When Ba4Pb2Ti4SnNb4O24 (P-42m) is calculated with DFT (r2SCAN), the volume is 13.2 Å³ per atom.
We ran r2SCAN+rVV10 on CuSbTe2 (R-3m) and found that its volume is 27.9 Å³ per atom.